DFT results

1. ScLuTa2O8 (P2): DFT-PBEsol electron band mass 1.87 m_e
2. B1 SrO: DFT-PBE electron band mass 0.52 m_e; vs observed: electron mass = 0.77 m_e (polaron, Hall mobility)
3. HgBiSe2S, freestanding sheet: DFT-PBEsol electron band mass 0.38 m_e
4. CuZn2AlSe4 (I-42m): DFT-r2SCAN electron band mass 0.13 m_e
5. C (Fd-3m), -1.5% biaxial strain in the (001) plane, other dimensions held: PBE+D4 electron band mass 0.40 m_e; vs observed: unstrained C (diamond, Fd-3m): electron mass = 0.386 m_e (single crystal, conductivity, time-resolved cyclotron resonance)
6. ZnSnO3 (No. 155): vdW-DF-cx electron band mass 0.19 m_e
7. CdPbSeTe (No. 156): DFT-PBE electron band mass 0.17 m_e
8. LiAgN2O4 (Cm): DFT-PBE (remark: doubtful) electron band mass 2.96 m_e
9. rutile TiO2: DFT-r2SCAN (remark: doubtful) electron band mass 0.88 m_e; vs observed: TiO2 (anatase, I41/amd): electron mass = 1 m_e (approximate)
10. Al4TeSe2S (P3m1): PBE+D3 electron band mass 0.47 m_e
11. SnYSbTe4, freestanding sheet, using the SnBiSbTe4 cell parameters: DFT-PBE electron band mass 0.22 m_e
12. ordered AlAs0.5Sb0.5 (No. 156), uniaxial strain ε = +1% along [0001]: PBE+D3(BJ) electron band mass 0.11 m_e
13. Na2PdI6 (No. 139): DFT-r2SCAN (remark: doubtful: the gap is so narrow that the bands may be inverted) electron band mass 0.10 m_e
14. hexagonal WO3 (P6/mmm), at 6 GPa: DFT-PBEsol electron band mass 0.24 m_e; vs observed: WO3 (P21/c) at ambient pressure: electron mass = 0.9 m_e (298 K, approximate value)
15. HfPtS4 (No. 10), uniaxial strain ε = +1.6% along [001]: TPSS electron band mass 0.42 m_e
16. MgInSe2I (No. 10): DFT-PBEsol electron band mass 0.14 m_e
17. Sr2GaVO6 (Fm-3m): DFT-PBE electron band mass 1.67 m_e
18. GeHfO4 (P21/m): DFT-PBEsol electron band mass 0.65 m_e
19. HfZrTi2O8 (P2): DFT (LDA) (remark: doubtful) electron band mass 3.51 m_e
20. Ba3B2N4 (No. 19), (001) plane strained biaxially by +0.8%: DFT-PBEsol (remark: doubtful) electron band mass 2.22 m_e
21. 21R-SiC (No. 160), (11-20) in-plane biaxial strain of +1.5%, no out-of-plane cell relaxation: GFN1-xTB (tight binding) electron band mass 0.59 m_e; vs observed: unstrained SiC (alpha, wurtzite, P63mc): electron mass = 0.6 m_e (300 K)
22. TiGeSiO6 (P2), -3.6% uniaxial strain along [001]: DFT-r2SCAN (remark: doubtful) electron band mass 3.57 m_e
23. Na2CoSnO4 (No. 12), (001) plane strained biaxially by +2%: DFT-PBE (remark: doubtful: the gap is so narrow that the bands may be inverted) electron band mass 0.68 m_e
24. Cs2ZnBr4 (No. 62), +1.5% [010] uniaxial strain, lateral dimensions fixed: DFT-PBE electron band mass 0.39 m_e
25. Ge5STe4 (Cm), +2.4% biaxial strain in the (001) plane: DFT (LDA) (remark: doubtful: the gap is so narrow that the bands may be inverted) electron band mass 0.23 m_e
26. SrPbTi2O6 (No. 123), -3% [001] uniaxial strain, lateral dimensions fixed: DFT-r2SCAN (remark: doubtful) electron band mass 0.68 m_e
27. ordered BaHf0.5Zr0.5O3 (No. 123), at 3 GPa: DFT (LDA) electron band mass 0.46 m_e
28. ZrS2 (P21/c), +2.4% biaxial strain in the (001) plane: GFN1-xTB (tight binding) (remark: doubtful) electron band mass 7.42 m_e
29. BiNbO4 (No. 65): DFT-PBE electron band mass 0.57 m_e
30. YLaTaNbO8 (No. 3): DFT-PBEsol electron band mass 2.87 m_e
31. GeSi5N8 (Pm), -1.2% biaxial strain in the (001) plane: GFN1-xTB (tight binding) electron band mass 0.84 m_e
32. K6ZnS4 (No. 186): DFT-PBE electron band mass 0.35 m_e